DFT results

Q: What does r2SCAN give for NbIr₇ (space group Fm3̄m, No. 225)?
A: The real dielectric function ε1(633 nm) is -9.0 and the optical dielectric constant (imaginary part, 633 nm) is 42.

Task: estimate the r2SCAN result for Nb₃SiB (space group Cmcm, No. 63).
Answer: real dielectric function ε1(633 nm) 4.1 and optical dielectric constant (imaginary part, 633 nm) 21

Q: What does r2SCAN give for IrZn₄Ga (space group C2/c, No. 15)?
A: The real dielectric function ε1(633 nm) is 7.1 and the optical dielectric constant (imaginary part, 633 nm) is 29.

Task: estimate the r2SCAN result for Ni₂₁Zn₂B₂₀ (space group I4/mmm, No. 139).
Answer: real dielectric function ε1(633 nm) 5.9 and optical dielectric constant (imaginary part, 633 nm) 14

Q: What does r2SCAN+rVV10 give for BaPdSb (space group P6̄m2, No. 187)?
A: The real dielectric function ε1(633 nm) is -2.1 and the optical dielectric constant (imaginary part, 633 nm) is 14.

Task: estimate the r2SCAN+rVV10 result for Ra3In2Bi4 (space group C2/m).
Answer: real dielectric function ε1(633 nm) 11 and optical dielectric constant (imaginary part, 633 nm) 13

Q: What does r2SCAN give for La2Zn2Si (space group C2/m)?
A: The real dielectric function ε1(633 nm) is 1.9 and the optical dielectric constant (imaginary part, 633 nm) is 19.

Q: What does r2SCAN+rVV10 give for In5Ga2Bi5 (space group C2/m)?
A: The real dielectric function ε1(633 nm) is -22 and the optical dielectric constant (imaginary part, 633 nm) is 24.

Q: What does r2SCAN give for Fe3Co (space group P4/nmm)?
A: The real dielectric function ε1(633 nm) is -2.3 and the optical dielectric constant (imaginary part, 633 nm) is 18.

Q: What does r2SCAN give for Ni₅SnSi (space group P4/mmm, No. 123)?
A: The real dielectric function ε1(633 nm) is -10 and the optical dielectric constant (imaginary part, 633 nm) is 17.

Q: What does r2SCAN give for Mg5Zn4Sn (space group P4/mmm)?
A: The real dielectric function ε1(633 nm) is -22 and the optical dielectric constant (imaginary part, 633 nm) is 13.

Q: What does r2SCAN give for VNi₅Zn₄ (space group P4/mmm, No. 123)?
A: The real dielectric function ε1(633 nm) is -7.2 and the optical dielectric constant (imaginary part, 633 nm) is 19.